Simulation summary

| Crystal | Theory | Remark | Energy of Ru in the substitutional position above its ground-state configuration there [eV] | ΔE(Ru_Rh–V_Rh) vs. the lowest-energy Ru configuration there [eV] | ΔE of the Ru interstitial or interstitialcy vs. the most stable Ru configuration there [eV] |
|---|---|---|---|---|---|
| Ru migration along the Σ5 (310)[001] symmetric tilt grain boundary in fcc Rh | RPBE | the same calculation in r2SCAN missed its lab check | 0.00 | 1.30 | 1.03 |